Calculated properties

PET-OMat-S (machine-learned potential) run on Ni6GeSi (space group P4/mmm, No. 123), neutral antisite Ni on the Ge sublattice, 32-atom cell, from the pure elements finished: energy of formation = 1.54 eV
WC run on Na2AuSn (space group F-43m, No. 216), neutral O interstitial, 32-atom cell, from the pure elements (remark: doubtful: it includes the strain energy of another functional's geometry) finished: energy of formation = -1.59 eV
DFT (LDA) run on LaB4C2 (space group P4/mmm, No. 123), neutral La vacancy defect, 28-atom cell, from the pure elements finished: energy of formation = 1.82 eV
PET-OMat-S (machine-learned potential) run on HfSSe (space group P3m1), neutral S vacancy, under +1.5% of biaxial strain in the (0001) plane, 27-atom cell, from the pure elements (remark: doubtful: it includes the strain energy of another functional's geometry) finished: energy of formation = 3.37 eV
DFT (LDA) run on Mg3MnTe4 (space group P-4m2), neutral Mn vacancy, 32-atom cell, from the pure elements (remark: doubtful: it includes the strain energy of another functional's geometry) finished: energy of formation = 0.93 eV
DFT (LDA) run on K4BePAs (space group R3m, No. 160), neutral As vacancy defect, 28-atom cell, from the pure elements (remark: doubtful: it includes the strain energy of another functional's geometry) finished: energy of formation = 3.26 eV
SCAN run on Ti4TeS3 (space group P-6m2), neutral C interstitial, 32-atom cell, from the pure elements (remark: doubtful: it includes the strain energy of another functional's geometry) finished: energy of formation = 2.11 eV
DFT (r2SCAN) run on Mg2CdZnO4 (space group Pmm2, No. 25), neutral O vacancy defect (site 1 of 4), 32-atom cell, from the pure elements finished: energy of formation = 5.08 eV
DFT (PBE) run on InGa3N2As2 (space group Amm2, No. 38), neutral Ga vacancy defect (site 1 of 2), 32-atom cell, from the pure elements (remark: doubtful: it includes the strain energy of another functional's geometry) finished: energy of formation = -0.15 eV
DFT (PBEsol) run on PdAu (space group R-3m, No. 166), neutral antisite Pd on the Au sublattice, 32-atom cell, Au-rich finished: energy of formation = 0.29 eV
DFT (LDA) run on AlB3N4 (space group Pm, No. 6), neutral H interstitial, 32-atom cell, from the pure elements (remark: doubtful: it includes the strain energy of another functional's geometry) finished: energy of formation = 2.30 eV
DFT (r2SCAN) run on 6H-silicon carbide (space group P63mc, No. 186), neutral antisite C on the Si sublattice (site 3 of 3), 48-atom cell, C-rich (remark: doubtful: it includes the strain energy of another functional's geometry) finished: energy of formation = 3.41 eV
DFT (PBE) run on Hf3ZrO8 (space group Pmm2, No. 25), neutral interstitial O, 24-atom cell, from the pure elements (remark: doubtful: it includes the strain energy of another functional's geometry) finished: energy of formation = 2.64 eV
r2SCAN+rVV10 run on Be4TeSe3 (space group P-43m, No. 215), neutral interstitial Be, 32-atom cell, from the pure elements (remark: doubtful: it includes the strain energy of another functional's geometry) finished: energy of formation = 4.00 eV
PET-OMAD-S (machine-learned potential) run on WNbSe2Te2 (space group P3m1, No. 156), neutral Nb vacancy defect, 24-atom cell, from the pure elements (remark: doubtful: it includes the strain energy of another functional's geometry) finished: energy of formation = 3.21 eV
DFT (PBEsol) run on Sn3GeO8 (space group Pmmm, No. 47), neutral O vacancy defect (site 4 of 4), 24-atom cell, from the pure elements finished: energy of formation = 3.89 eV
PET-OMat-S+D3(BJ) (machine-learned potential) run on Zn3SSe2 (space group P3m1, No. 156), neutral Zn vacancy defect (next to 1 S and 3 Se), 24-atom cell, from the pure elements finished: energy of formation = 3.25 eV
PET-OMAD-S (machine-learned potential) run on CaPd2P2 (space group I4/mmm, No. 139), neutral Ca vacancy defect, 25-atom cell, from the pure elements finished: energy of formation = 3.25 eV
r2SCAN+D3(BJ) run on WSSe (space group Pm, No. 6), neutral S vacancy defect (site 2 of 4), 24-atom cell, from the pure elements finished: energy of formation = 3.61 eV
PET-OMat-S (machine-learned potential) run on TiTaNbC3 (space group P3m1, No. 156), neutral antisite Ti on the Nb sublattice, 24-atom cell, from the pure elements finished: energy of formation = -0.83 eV
DFT (r2SCAN) run on PZT 50/50 (Pb2ZrTiO6) (space group Pmm2, No. 25), neutral O vacancy defect (next to 2 Zr), 30-atom cell, from the pure elements (remark: doubtful: it includes the strain energy of another functional's geometry) finished: energy of formation = 5.52 eV
DFT (LDA) run on AgInPt3O8 (space group R3m, No. 160), neutral O vacancy defect (site 4 of 4), 26-atom cell, from the pure elements (remark: doubtful: it includes the strain energy of another functional's geometry) finished: energy of formation = 2.57 eV
r2SCAN+D3(BJ)-ATM run on Ba2SrTi3O9 (space group Pm, No. 6), neutral O vacancy defect (site 1 of 9), 30-atom cell, from the pure elements (remark: doubtful: it includes the strain energy of another functional's geometry) finished: energy of formation = 5.97 eV
SevenNet-l3i5 (machine-learned potential) run on Mg2Mn2N (space group P4/mmm, No. 123), neutral Mn vacancy defect (10-fold site), 30-atom cell, from the pure elements (remark: not the ground state) finished: energy of formation = 1.05 eV
DFT (LDA) run on rock-salt NaF (space group Fm-3m), neutral Na vacancy, 32-atom cell, F-rich (remark: doubtful: it includes the strain energy of another functional's geometry) finished: energy of formation = 0.86 eV
PBEsol+D3(BJ) run on rutile-type silica, neutral interstitial O, 24-atom cell, Si-rich (remark: doubtful: it includes the strain energy of another functional's geometry) finished: energy of formation = 9.33 eV
DFT (PBEsol) run on CdZn2S3 (space group I-4m2, No. 119), neutral S vacancy defect (next to 4 Zn), 30-atom cell, from the pure elements finished: energy of formation = 3.81 eV
DFT (PBE) run on theta-Al2Cu (space group I4/mcm), neutral H interstitial, 24-atom cell, Al-rich finished: energy of formation = 0.37 eV
DFT (PBE) run on Zr3NbC4 (space group R-3m), neutral C interstitial, 32-atom cell, from the pure elements (remark: doubtful: it includes the strain energy of another functional's geometry) finished: energy of formation = 4.15 eV
DFT (PBEsol) run on HgZnTe2 (space group R3m, No. 160), neutral Zn vacancy defect, 28-atom cell, from the pure elements finished: energy of formation = 1.82 eV
DFT (LDA) run on MoSeTe (space group P3m1, No. 156), neutral Te vacancy defect (site 1 of 4), 36-atom cell, from the pure elements (remark: doubtful: it includes the strain energy of another functional's geometry) finished: energy of formation = 2.79 eV
DFT (PBEsol) run on Th2SbN2 (space group I4/mmm, No. 139), neutral interstitial Th, under -2% of biaxial strain in the (001) plane, 25-atom cell, from the pure elements finished: energy of formation = 4.64 eV